1. monoclinic ZrO₂ [P2₁/c, no. 14], scandium replacing zirconium: HSE06 (remark: this charge state isn't settled) shortest Sc–O bond length, q = +3 2.04 angstrom, Δr(Sc) from the lattice site, q = +3 0.33 angstrom, shortest Sc–O bond length, q = +2 2.04 angstrom, Δr(Sc) from the lattice site, q = +2 0.35 angstrom, shortest Sc–O bond length, q = +1 2.07 angstrom, Δr(Sc) from the lattice site, q = +1 0.21 angstrom